DFT results

band alignment (HSE06, as a correction to r2SCAN+rVV10) run on SrSeO3 (P21/m), (001) face (remark: about 0.4 eV more on a face of like energy) finished: limiting barrier from CdTe by HSE06 = 0.69 eV, barrier for holes from CdTe by HSE06 at the most stable face = 0.69 eV
r2SCAN run on Li5Sr2Pd5 (Pmmm), point defect Si_i (remark: with one Li atom pushed out of its site, with the framework broken) finished: binding energy of one added Si atom = 0.87 eV